Computed values

Bi3Te2S (space group P-3m1), Cl_Te defect (6-fold site), 1 out of 12 by r2SCAN+D3(BJ) → substitution energy E_sub -0.54 eV
(11-20) TaCoNiSi3 surface (space group R3m), d_slab = 9.6 Å by SOGGA → work function 4.54 eV
WNbCo3Al3 (space group P4mm) by WC → near-Fermi-level density of states (DOS, window half-width ≈ 0.4 eV) 0.882 states/eV per atom
Ba2As3P3 (space group Cm) by GGA-PBEsol → B0 43 GPa
MnCo2Sn (space group Fm-3m), Li_Co defect, dopant: Li, 12.5% by GGA-PBEsol → near-Fermi-level density of states (DOS, window half-width ≈ 0.4 eV) 0.480 states/eV per atom, spin polarization near EF 27.35 %, total magnetization of the cell 19.19 Bohr magnetons, maximum spin magnetic moment on a single atom 3.185 Bohr magnetons
In3Al2N2P3 (space group Imm2), (100) surface, 5.6 Å film by HSE12s → theoretical lowest direct band-gap energy E_dir 1.083 eV
SrCa2Zn2Ga2 (space group R-3m), (11-20) surface, 6.7 Å film by DFT-LDA → theoretical bandgap energy 0.00 eV
Au3GaSn (space group P21/m), (010) surface, 8.4 Å film by MACE-MPA-0 (machine-learned potential) → surface energy 0.58 J m-2
Ir4Co (space group R-3m) by GGA-PBEsol → lattice parameter a 2.683 Å, cell length c 32.33 Å, ρ 20.46 g cm⁻³, mean nearest-neighbour distance 2.613 Å, closest atom–atom distance 2.567 Å
MgBe3Ge4P8 (space group C2) by mBJ → harmonic average of the effective mass of holes over crystal directions 0.390 m_e, median photon energy of the optical transitions 5.232 eV
Cu2ZnSnS4 (space group I-4), Re substituting for Cu (site 2 of 2), 1 in 8 by HSE (remark: doubtful: it includes the strain energy of another functional's geometry) → substitution energy E_sub 3.97 eV
(010) Ga4AlAs5 surface (space group Cm), d_slab = 8.1 Å by MACE-MPA-0 (machine-learned potential) → surface energy 0.58 J m-2
Ga8Te3Se5 (space group Pm), Se_Te⁰ defect (site 2 of 3), 32-atom host supercell, chemical potentials taken from the elemental phases by r2SCAN+D3(BJ) → ΔEf -0.67 eV
Ba3Ga2 (space group C2/c) by optPBE-vdW → near-Fermi-level density of states (DOS, window half-width ≈ 0.2 eV) 0.661 states/eV per atom
Tl2CdMnF6 (space group Fm-3m), Mn_Tl⁰ defect, 30-atom host supercell, chemical potentials taken from the elemental phases by vdW-DF-cx → ΔEf 2.71 eV
(001) CdAs2 surface (space group P41212), d_slab = 15.4 Å by r²SCAN → surface energy 0.35 J m-2
YCoC (space group P42/mmc) by HSEsol → near-Fermi-level density of states (DOS, window half-width ≈ 0.4 eV) 0.219 states/eV per atom, spin polarization near EF 21.95 %, maximum spin magnetic moment on a single atom 1.816 Bohr magnetons
(110) Sc3Rh2Pt surface (space group P4/mmm), d_slab = 9.1 Å by AM05 → work function 3.46 eV
Sc2Zr2BiAs (space group I4mm), V_Bi⁰ defect, 30 atoms per supercell by mBEEF → near-Fermi-level density of states (DOS, window half-width ≈ 0.4 eV) 0.936 states/eV per atom
Ta2MnFe (space group P4/mmm) by MACE-MPA-0 (machine-learned potential) → ΔEf -0.24 eV atom⁻¹
(100) Mo2CoNi surface (space group I4/mmm), d_slab = 3.7 Å by r²SCAN → spin polarization near EF 2.04 %, maximum spin magnetic moment on a single atom 0.733 Bohr magnetons
Hf3Ti2S10, freestanding sheet by HISS → ionization potential 7.19 eV
AgCdAlTe3 (space group Cm) by GGA-PBEsol (remark: doubtful) → harmonic average of the effective mass of holes over crystal directions 0.169 m_e
Sc5AsSe5 (space group C2/m), (100) surface, 11.4 Å film by r²SCAN → mean nearest-neighbour distance 2.639 Å, z_max − z_min of the slab's atomic positions 9.982 Å, closest atom–atom distance 2.544 Å